Ba₁₆GeO₁₇ in P2₁/m by r²SCAN+rVV10 → incompressibility 68 GPa
Ga₃Co₂Mn₅V₂(312) surface in Immm by r2SCAN → vacuum work function 4.59 eV